DFT results

BaY2Se3 (P-3m1) / r2SCAN / density of states within about 0.2 eV of the Fermi level 0.417 states/eV per atom / shear modulus (Hill average) 34.33 GPa / Young's modulus (Hill average) 87.62 GPa / elastic constant C11 106.0 GPa / elastic constant C12 33.63 GPa / elastic constant C13 52.19 GPa